1. product complex for the gas-phase ligand-exchange reaction GaF3 + Si2H6 → GaHF2 + SiH3SiH2F, calculated as a singlet: PW6B95-D3(BJ)//ωB97X-D3(BJ) (remark: not checked against measurements) H_rel (298 K, separated reactants as zero) -119.5 kJ/mol
2. gas-phase WOF4···AlCl3 adduct formed prior to ligand exchange to WOClF3 and AlCl2F, calculated as a singlet: ωB97M-V//ωB97X-D3(BJ) (remark: not checked against measurements) H_rel (298 K, separated reactants as zero) -71.9 kJ/mol